Simulation summary

compound, symmetry, functional, net moment [μB/atom]
Ba₂PbBi₃Sb₂, No. 65, optB86b-vdW, 0.00
RbCrCl3, P3121, r²SCAN+U, 0.80
Al₆Si₄C₇N₂, No. 166, r2SCAN, 0.00
CaLaCo₄Zn₆, No. 65, r2SCAN, 0.00